With revPBE, we obtain for Zn3CdO4 (space group P-43m) an enthalpy of formation of -1.18 eV per atom. With r2SCAN meta-GGA, we obtain for KLiTa2O6 (space group R3) (remark: doubtful: it includes the strain energy of another functional's geometry) an enthalpy of formation of -2.90 eV per atom. Calculations on TaNbC (space group P3m1) with GGA-PBE yield an enthalpy of formation of -0.61 eV per atom. With DFT-LDA, we obtain for NbTe4 (space group P4/mcc) an enthalpy of formation of -0.34 eV per atom. With SevenNet-l3i5 (machine-learned potential), we obtain for GeC3Si16 (space group P1) an enthalpy of formation of 0.14 eV per atom. With GGA-PBE, we obtain for FeNi2B3 (space group C2/m) an enthalpy of formation of -0.29 eV per atom. With GGA-PBE, we obtain for lutetium niobate (space group P2_1) an enthalpy of formation of -3.16 eV per atom. With PET-OMAD-S (machine-learned potential), we obtain for GaAlAsSb (space group P3m1) an enthalpy of formation of -0.23 eV per atom.